DFT results

Cr2Sc2Ba3As2O5 (space group I4/mmm) by DFT-r2SCAN => volume 17.9 A^3/atom
HfCa4N4 (space group P-1) by DFT-HSE06 => volume 16.8 A^3/atom